crystal  symmetry  case  functional  nearest-neighbor distance averaged over all atoms [angstrom]  height difference between the highest and lowest nuclei in the film [angstrom]  minimum interatomic distance [angstrom]
InSc2BN4  Cm  (010) surface, 6.9 Å film  DFT-PBEsol  1.755  6.184  1.456